Calculated properties

We ran RPBE on Ge(Si) in TiSi (Pnma, no. 62) (remark: not checked against measurements) and found that its formation energy relative to that of Ge's most stable site (extreme Ti-rich limit, where a native defect costs no energy) is 0.00 eV, its formation energy relative to that of Ge's most stable site (extreme Si-rich limit, where a native defect costs no energy) is 0.30 eV and its formation energy relative to that of Ge's most stable site (chemical potentials midway between their two extremes) is 0.00 eV.